First-principles data

We ran SevenNet-l3i5 (machine-learned potential) on W6MoN7 (tungsten molybdenum nitride) (Cm) (-0.5% uniaxial strain parallel to [010]) and found that its average volume per atom is 10.4 Å^3/atom.